According to DFT-HSE06, the (010) face of MnFe₂Ga intermetallic (space group Immm) (8.0 Å film) has an average DOS within approximately ±0.2 eV of the Fermi level of 0.355 states/eV per atom, a spin polarisation near the Fermi level of -12.96 % and a largest local spin magnetic moment μ_spin of 4.115 μ_B.
At the N12 level, the (101) face of Mg₄Pt₅Cu intermetallic (space group P4/mmm) (11.6 Å film) (remark: doubtful) shows an average DOS within approximately ±0.2 eV of the Fermi level of 0.333 states/eV per atom.